With RPBE on r2SCAN+rVV10 geometries, we obtain for the short-circuited Ru/wz-Al₀.₆₇Sc₀.₃₃N/Ru heterostructure with all layers (0001)-oriented (8 cation planes thick, ordered alloy with zigzag chains of the rarer cation, hcp Ru strained to fit the film, abrupt single-domain model, with 1/3 N added for each outermost cation at its top interface, polarized toward the top interface) (remark: not checked against measurements; includes any change in the interface's reconstruction) an energy relative to the stoichiometric interface (N₂ reference at 0 K, uncorrected) of -0.55 eV per N added.